amorphous SiO₂ surface with an OH density of 4.1 nm⁻², reaction MoF6 → MoF5* + F* at a full inhibitor layer of bis(dimethylamino)dimethylsilane (bound by SiMe2(NMe2)2 + H* → SiC4H12N* + C2H7N; 2.1 per nm²), less one molecule per cell,, 1.45 nm² periodic slab, gas held at 10 Pa
functional: transition-state theory on rev-vdW-DF2//r2SCAN+rVV10
remark: not checked against measurements; its electronic state is in doubt; one patch of a glass that a learned potential made; the reference layer relaxed to a lower form; the slab has a lower form; with estimated vibrations
log10 of the forward rate constant from the adsorbed state (s⁻¹) at 400 °C: -1.5